DFT results

(11-20)-oriented hexagonal MnCuGa surface (space group P6$_{3}$/mmc, No. 194), 8.2 Å film
functional: DFT-PBEsol
DOS within ~0.2 eV of E$_{F}$: 0.656 states/eV per atom
spin polarization P close to the Fermi level: -42.23 %
maximum local spin moment: 3.327 μB

(0 0 1)-oriented monoclinic NiNbO$_{4}$ surface (space group C2/m, No. 12), 18.4 Å film
functional: DFT-PBEsol
DOS within ~0.2 eV of E$_{F}$: 0.233 states/eV per atom
spin polarization P close to the Fermi level: 4.30 %
maximum local spin moment: 0.946 μB